Calculated properties

formula  system  theory  remark  result
initially bare α-quartz SiO2(0001), closed by siloxane bridges, after replacing 4.9 O per nm² by S  simulation cell with a 1.44 nm² cross-section parallel to the surface  HSE06//r2SCAN+rVV10  -  change in vacuum level on surface modification, aligned to the potential in the slab interior -0.03 eV
amorphous HfO2 surface with OH at an areal density of 6.7 nm⁻²  C atom (in C4H13HfN2O; bonded to 3 H and N; one of 4 alike) of the adsorbed product of the step O-Hf(NMe2)3* + H2O → O-Hf(NMe2)2(OH)* + HNMe2 (earlier: Hf(NMe2)4 binds at O-H and loses NMe2 as HNMe2), adsorption density 0.84 nm⁻²  PBEsol ΔSCF on r2SCAN+rVV10 geometries  its lab check passed, but had no case like this; one small patch, and a learned potential made the glass; the product may have lower forms  EB(C 1s) (adsorbate-free surface E_vac = 0, calibrated to one experimental line) 289.92 eV